Simulation summary

At the PBEsol level, B-segregated Ir(111)/TiN(001) coincidence interface (solute coverage 1 atom per 1.02 nm², 16:11 coincidence cell, 4.3° rotation, TiN strained 3.6% and 0.3%) (remark: not checked against measurements; an idealized interface, with no sites tried inside the TiN) shows a segregation energy from an interstitial site in bulk Ir (negative if bound) (most stable site) of -2.68 eV.